Crystal & Symmetry & Case & Functional & Remark & Result \\
\hline
CuZnF$_4$ & C2/c, no. 15 & at T = 300 K & r2SCAN & - & upper cut-off frequency enclosing 50% of the integrated spectral thermal conductivity κ(ω) for 100 nm grains 66 cm-1; upper cut-off frequency enclosing 90% of the integrated spectral thermal conductivity κ(ω) for 100 nm grains 257 cm-1 \\
TiOsP & P$\bar{6}$2m, no. 189 & - & PBEsol+SOC & - & TCR at 300 K 0.36 % per K; 77 K resistivity 33 μΩ cm; 8 nm wire resistivity at 300 K along the best of three axes 90 μΩ cm; current-weighted MFP at 300 K 0.96 nm; Drude lifetime τ$_D$ at T = 300 K 3.6 fs; κ$_{el}$ at 300 K from the Wiedemann–Franz relation 3.9 W/m-K \\
FeAs$_4$ & C2/m, no. 12 & - & r2SCAN & without LO-TO splitting & highest-frequency Γ mode without LO–TO splitting 300 cm-1 \\
Ca$_2$NiTe$_4$O$_{10}$Cl$_2$ & P$\bar{1}$, no. 2 & at T = 300 K & r2SCAN+U & - & median mean free path of heat-carrying phonons 6.7 nm; median group velocity of heat-carrying phonons 2.0 km/s; median relaxation time of heat-carrying phonons 3.6 ps \\
double perovskite Ca$_2$ScNbO$_6$ & - & at T = 300 K & r2SCAN & - & upper cut-off frequency enclosing 50% of the integrated spectral thermal conductivity κ(ω) for 100 nm grains 98 cm-1; upper cut-off frequency enclosing 90% of the integrated spectral thermal conductivity κ(ω) for 100 nm grains 293 cm-1 \\
Y$_3$SiTe$_2$ & Immm, no. 71 & - & r2SCAN & - & plasma frequency along the a axis 3.7 eV; Drude plasma frequency along b 4.0 eV; Drude plasma energy ħω_p in the c direction 3.2 eV \\
CaCu5-type LaCu5 & P6/mmm & - & r2SCAN & - & electron-phonon coupling parameter λ$_{ep}$ 0.50; relative contribution of the three lowest phonon branches to λ 46 %; superconducting T$_c$ 0.79 K; superconducting Tc from anisotropic theory 0.92 K; McMillan superconducting critical temperature 0.93 K; Allen-Dynes superconducting critical temperature 0.95 K \\
6H-perovskite Ba$_3$MgSb$_2$O$_9$ & - & - & r2SCAN & - & average energy of the polar longitudinal-optic modes 50 meV \\
BaSr$_2$Bi$_2$ & P$\bar{3}$m1, no. 164 & at T = 300 K & r2SCAN+rVV10 & - & cubic-to-harmonic force ratio in percent at classical thermal displacements 21; percent of heat-carrying phonon scattering due to four-phonon processes 7; off-diagonal contribution to lattice thermal conductivity in percent 4 \\
Y2MgS4 & Cmc21 & - & r2SCAN & - & strongest infrared line wavenumber 210 cm-1; integrated intensity of the strongest infrared absorption band 966 km/mol; combined IR intensity of all vibrational modes 4107 km/mol; highest polar LO phonon frequency 369 cm-1 \\
CaNi$_2$O$_3$(O$_2$) & Pmmn, no. 59 & - & r2SCAN+U & - & root-mean-square displacement of Ca along one axis at 298 K 0.099 Å; root-mean-square displacement of Ni along one axis at 298 K 0.071 Å; root-mean-square displacement of O along one axis at 298 K 0.089 Å \\
Bi2FeSnO6 & P21/c & - & r2SCAN+U and HSE06 & - & highest polar LO phonon frequency 616 cm-1 \\